r2SCAN on HSE06 geometries run on C-type yttrium oxide, hydrogen interstitial next to an aluminum-on-yttrium substitution, charge +2, spin 1/2, on the Y site with 6 O at a mean 2.28 Å, about C1 symmetry, nucleus: O with 1 Al at 1.82 Å and 3 Y at 2.37 to 2.60 Å, 2.83 Å from the atom with the most spin finished: ¹⁷O C_Q = -2.32 MHz, local spin population from Voronoi analysis = 0.068 electrons
PBEsol on HSE06 geometries run on wurtzite aluminum nitride, germanium-on-aluminum substitution next to a germanium-on-aluminum substitution, charge -1, spin 1/2, about Cs symmetry, nucleus: Ge with 3 N at 2.02 to 2.04 Å, part of the defect, 2.81 Å from the atom with the most spin (remark: this charge is never the stable one) finished: ⁷³Ge quadrupolar coupling constant = 38.0 MHz, local spin population from Voronoi analysis = 0.089 electrons
PBEsol on r2SCAN geometries run on silver (Fm-3m), potassium impurity atoms dissolved (remark: the same calculation in r2SCAN missed its lab check on differences between solutes) finished: equilibrium vacancy-mechanism diffusion activation energy Q, measured from its lowest-energy site = 1.29 eV
r2SCAN-D4//ωB97X-D3(BJ) run on the reactant complex of the gas-phase abstraction Ru(cymene)(chd) + CH3 → Ru(cyclo[C(C(CH3)2)CHCHC(CH3)CHCH])(chd) + CH4, doublet; chd: 1,3-cyclohexadiene, cymene: p-cymene (remark: not checked against measurements) finished: relative enthalpy at 298 K (vs. separated reactants) = -5.1 kJ/mol
r2SCAN+rVV10 run on clean Rh(111) surface, band of the antisymmetric C-H stretch of CH3 bonded to two Rh (one mode per cell) at the reacting site after the step OMe* → O* + CH3* (earlier: OMe is adsorbed alone), 1.0 nm² per periodic cell (remark: not checked against measurements; the product may have lower forms) finished: IR intensity per cell with the field normal to the surface = 0.0 km/mol
PBEsol on HSE06 geometries run on alpha-Al2O3 (R-3c), Hf on Al's site next to Y on Al's site, charge 0, spin 1/2, about C3 symmetry, nucleus: O with 2 Al at 1.83 to 1.85 Å, 1 Hf at 2.14 Å and 1 Y at 2.28 Å, 2.14 Å from the atom with the most spin, mean of 3 alike finished: isotropic hyperfine interaction with the oxygen-17 nucleus = -6.35 MHz, ¹⁷O dipolar hyperfine coupling T (A∥ = a_iso + 2T) = -3.88 MHz, ¹⁷O C_Q = -3.13 MHz, local spin population from Voronoi analysis = 0.048 electrons
DFT-r2SCAN run on amorphous mixed oxide of indium, gallium and zinc in the atomic proportions 5:1:6, H on metal at an O vacancy holding one H (charge -1; with two electrons trapped on metals) (remark: such values missed their lab check, which had only other elements; a learned potential made the glass; most sites may ionize in a larger cell; some sites aren't minima in HSE06; some sites include a lasting rearrangement of the glass; most sites are probably less stable than at charge +1) finished: average absolute value of C_Q(²H) across 28 sites = 0.060 MHz, magnitude of the ²H NQCC C_Q, lowest of 28 sites = 0.036 MHz, maximum magnitude of the ²H quadrupolar coupling constant C_Q over 28 sites = 0.095 MHz, 1σ scatter of absolute ²H C_Q values over 28 sites = 0.017 MHz, size of the quadrupole coupling C_Q of ²H, mean over the 3 sites where it's bonded to 2 In = 0.053 MHz, ²H NQCC magnitude abs(C_Q), averaged over the 3 sites where it is bonded to 1 In and 1 Ga = 0.070 MHz
binary-encounter-Bethe (BEB) theory on G0W0 levels//ωB97X-D3(BJ) run on gaseous GeMe2I2, name: diiododimethylgermane (remark: not checked against measurements) finished: total electron impact ionisation cross-section at 70 eV = 20.8 Å², total electron impact ionisation cross-section at 100 eV = 19.2 Å², total electron impact ionisation cross-section at 200 eV = 14.2 Å², total electron impact ionisation cross-section at 500 eV = 7.84 Å², total electron impact ionisation cross-section at 1000 eV = 4.64 Å²
HISS run on C on Si's site with added H near the interface of nitrided SiO2 on 4H-SiC(11-20), interface 1, 2.3 Å inside the 4H-SiC (remark: one site in one model; shallow levels aren't counted; the passivant doesn't stay bonded at the defect) finished: favoured charge state with the Fermi energy at the 4H-SiC VBM = 1 e, equilibrium defect charge with E_F aligned to the bottom of the conduction band of 4H-SiC = -1 e
DFT-HSE06 run on cassiterite (tin dioxide), chromium-on-tin substitution, net magnetization 1 μB (q = +1), 2 μB (q = 0) (remark: the spin is unsure; such values missed their lab check) finished: reorganization energy in charge state +1, from the optimized geometry of charge state 0 = 0.72 eV, HR factor, q = +1, starting at the q = 0 geometry = 15, effective mode energy in charge state +1, one-dimensional +1/0 configuration coordinate = 38 meV, reorganization energy in charge state 0, from the optimized geometry of charge state +1 = 0.82 eV, HR factor, q = 0, starting at the q = +1 geometry = 17, effective mode energy in charge state 0, one-dimensional +1/0 configuration coordinate = 41 meV
DFT-r2SCAN run on In-Ga-O in the amorphous phase (In:Ga at. ratio 1:5), O atom (bonded to 1 In and 2 Ga; 3.46 Å from the defect) at interstitial H (charge -1; as H on metal; nearest metals Ga at 1.6 Å, Ga at 2.9 Å, In at 3.4 Å, In at 3.4 Å and Ga at 3.5 Å) (remark: such values missed their lab check; a learned potential made the glass; usually not the lowest form at this charge) finished: ¹⁷O C_Q = 5.31 MHz, asymmetry parameter η of the electric field gradient tensor = 0.24
PBEsol with a finer k-mesh on r2SCAN+rVV10 geometries run on orthorhombic (Pca2_1) Hf0.5Zr0.5O2(001) ferroelectric capacitor with W(111) electrodes at zero bias, 8 cation monolayers, no alloy disorder, single-domain state, abrupt contacts to bcc W strained onto the film, P defined relative to centrosymmetric cubic fluorite (remark: the same calculation in r2SCAN+rVV10 missed its lab check; the electrode is strained by up to 6.7%; includes any change in the interface's bonding) finished: switching-induced shift of the electron injection barrier (P away from minus toward the electrode) = -0.88 eV
HSE06 on r2SCAN geometries run on amorphous mixed oxide of indium, gallium and zinc in the atomic proportions 4:1:1, O atom (bonded to 1 In, 1 Ga and 2 Zn at 1.90 to 2.22 Å), sample 6, generated by quenching, no defect introduced (remark: such values missed their lab check; a learned potential made the glass; the sign means little, as η is near 1) finished: ¹⁷O C_Q = -3.35 MHz
HSE06 ΔSCF on r2SCAN geometries run on Ga-Zn-O in the amorphous phase (Ga:Zn at. ratio 1:1), O atom (neighbours Ga at 1.90 Å (which has 4 O), Zn at 2.01 Å (4 O), Zn at 2.06 Å (4 O), Zn at 2.12 Å (4 O)), sample 8, generated by quenching, no defect introduced (remark: not checked against measurements; a learned potential made the glass) finished: XPS chemical shift ΔE_b of the O 1s level relative to its mean in the defect-free film = 0.31 eV
DFT-r2SCAN run on S-for-N substitution at an N dangling-bond site back-bonded to two Si, near the Si2N2O/Si(001) interface, 0.4 Å deep in a-Si2N2O, measured from interface 1 (remark: one site in one model; a metastable level in HSE06; the defect moves or rebonds away from this site; a nearby site is lower; a lower state of another sort isn't counted; includes a wider rearrangement of the stack; its depth differs with its charge; the same calculation in HSE06 missed its lab check) finished: thermodynamic transition level ε(+2/+1) relative to the Si valence band maximum = 0.41 eV
HSE06 on r2SCAN geometries run on amorphous mixed oxide of indium, gallium and zinc in the atomic proportions 2:1:2, O atom (bonded to 1 In, 1 Ga and 2 Zn at 1.95 to 2.10 Å), sample 7, generated by quenching, no defect introduced (remark: such values missed their lab check; a learned potential made the glass) finished: ¹⁷O C_Q = 2.54 MHz
PBEsol on r2SCAN geometries run on hafnium carbide (Fm-3m), zinc-on-hafnium substitution (remark: not checked against measurements) finished: defect formation energy of dissolved Zn, chemical potentials fixed by bulk Zn and bulk Hf = 6.67 eV
rev-vdW-DF2 run on the reaction SiH3N(CH3)2* → SiH2N(CH3)2* + H* on Si-terminated tetragonal MoSi2(112) precovered with 14.5 F per nm², 1.24 nm² cell (remark: this method missed its lab check on clean surfaces' barriers; the surface itself rearranges; the layer has a lower arrangement that the search missed; the barrier may be too high, as the path starts above the reactants' lowest state; the layer rearranges into a higher form than its reference, and a lower one may exist; may include a further rebuilding of the surface) finished: activation energy from the adsorbed reactant = 1.31 eV
DFT-r2SCAN run on Si (Fd-3m), interstitial He at the 30° Shockley partial, Burgers vector 1/6⟨112⟩, line along ⟨110⟩, glide plane (111), core structure: glide set, with its core atoms paired along the line, one defect per 15.4 Å of line (remark: this method missed its lab check) finished: binding energy to the dislocation (positive = attractive) at a Fermi level 0.14 eV above the VBM = 0.71 eV, binding energy to the dislocation (positive = attractive) at a Fermi level 0.73 eV above the VBM = 0.71 eV
r2SCAN+rVV10//rev-vdW-DF2 run on reaction Ni(dmap)* → Ni* + dmap* on Al-terminated Ni2Al3(10-11), dmap: 1-dimethylamino-2-propoxide (remark: this method puts whole depositions too far uphill) finished: ΔE_rxn (species adsorbed separately) = 0.34 eV
r2SCAN ΔSCF on r2SCAN+rVV10 geometries run on C-type (bixbyite) In2O3(111) without adsorbates, surface O atom (bonded to 3 In, and to Hf of the adsorbate; 0.2 Å below the adsorbate-free surface's top heavy atom; one of 3 alike) beside reacted HfCl4 (split into Cl3Hf (on In and O) and Cl (on In)), adsorption density 0.56 nm⁻² (remark: its lab check passed, but had no case like this; other products may be lower) finished: O 1s BE (vs. E_vac of the adsorbate-free surface, one-point calibration to experiment) = 535.34 eV, O 1s chemical shift referenced to the substrate's own O 1s line = 0.40 eV, initial-state contribution to the substrate-referenced oxygen 1s binding-energy shift = 0.25 eV, final-state term of ΔE_B(O 1s) relative to the substrate peak = 0.15 eV
RPBE ΔSCF on r2SCAN+rVV10 geometries run on bare Pd(111), surface Pd atom (bonded to 9 Pd, and to O of the adsorbate; level with the adsorbate-free surface's top heavy atom) beside intact adsorbed hexafluoroacetylacetone (enol), coverage 0.95 per nm² (remark: its lab check passed, but had no case like this) finished: Pd 3d5/2 binding energy (referenced to the Fermi level, calibrated to one measured line) = 335.10 eV, Pd 3d5/2 chemical shift referenced to the substrate's own Pd 3d5/2 line = 0.02 eV
DFT-HSE06 run on HZO (Pc), tungsten-on-hafnium substitution next to a gallium-on-hafnium substitution, ordered alloy, ground-state structure in each charge state (remark: not checked against measurements) finished: defect relaxation volume in charge state +1 at E_F = E_VBM = -5.5 Å³, relaxation volume of the defect with charge +1, electron chemical potential at the CBM = -3.7 Å³, dE_f/dε_∥ ((001) biaxial strain, tension positive, charge state +1, E_F = E_VBM) = 62 meV/%, linear coefficient of E_f(ε) for uniaxial stress in the [100] direction, ε > 0 in tension, charge state +1, ε_F at the VBM = -48 meV/%
TASK run on Al2O3/Al0.25Ga0.75N(0001) interface with a nearby nitrogen vacancy, 0.9 Å deep in Al0.25Ga0.75N from interface 2, the N-polar (000-1) face of Al0.25Ga0.75N in contact with Al2O3, coordinated by 1 Al and 3 Ga (remark: one site in one model; the same calculation in HSE06 missed its lab check) finished: effective correlation energy U for defect charge q = +1 = 2.83 eV, effective correlation energy U for defect charge q = 0 = 0.47 eV